{"formula": "Ag3In", "sg": "Pmmn, no. 59", "xc": "r²SCAN", "nearest neighbours (Ag–Ag) [Å]": 2.93, "nearest neighbours (Ag–In) [Å]": 2.94}
{"formula": "CuGe6La2", "sg": "Amm2, no. 38", "xc": "r²SCAN", "nearest neighbours (Cu–Ge) [Å]": 2.41, "nearest neighbours (Ge–Ge) [Å]": 2.45, "nearest neighbours (La–Ge) [Å]": 3.14}
{"formula": "BaLi3P2", "sg": "C2/m, no. 12", "xc": "r²SCAN", "nearest neighbours (P–P) [Å]": 2.25, "nearest neighbours (Li–P) [Å]": 2.51, "nearest neighbours (Li–Li) [Å]": 2.62, "nearest neighbours (Ba–P) [Å]": 3.23}
{"formula": "Pt4Cd3Al", "sg": "P4/mmm", "xc": "r²SCAN", "nearest neighbours (Pt–Al) [Å]": 2.60, "nearest neighbours (Pt–Cd) [Å]": 2.85}
{"formula": "CsNaZrCl6", "sg": "P-31c", "xc": "r2SCAN+rVV10", "nearest neighbours (Zr–Cl) [Å]": 2.48, "nearest neighbours (Na–Cl) [Å]": 2.75, "nearest neighbours (Cs–Cl) [Å]": 3.43}
{"formula": "α-Cl3Mo", "sg": "C2/m, no. 12", "xc": "r2SCAN+U+rVV10", "nearest neighbours (Mo–Cl) [Å]": 2.47}
{"formula": "Co3Pt3V2", "sg": "Pmmm, no. 47", "xc": "r²SCAN", "nearest neighbours (V–Co) [Å]": 2.58, "nearest neighbours (Co–Pt) [Å]": 2.59}
{"formula": "Co2CuNi4", "sg": "R-3m, no. 166", "xc": "r²SCAN", "nearest neighbours (Co–Ni) [Å]": 2.46, "nearest neighbours (Cu–Cu) [Å]": 2.46, "nearest neighbours (Ni–Ni) [Å]": 2.46}